Calculated properties

The (0001) facet of PbCdTeO6 [P-31c] was studied in r2SCAN+rVV10, where its surface formation energy equals 0.75 J/m^2.
W3TcSi8 [P4/mmm] was studied in DFT-r2SCAN, where its shear modulus equals 188 GPa and its elastic modulus equals 443 GPa.
Within DFT-HSE06, Y4C7 [P2_1/c] is found to have a mean atomic volume of 14.4 Å3/atom.
Within DFT-r2SCAN, NdCuS2 [P2_1/c] is found to have a bulk modulus B0 of 81 GPa.